DFT results

According to DFT-PBEsol, orthorhombic ordered Ga0.75Al0.25As in #38 has a CBM effective mass of 0.04 m0.
According to DFT (r2SCAN), monoclinic MnGa2O4 in #12 (remark: not the ground state) has a CBM effective mass of 0.29 m0.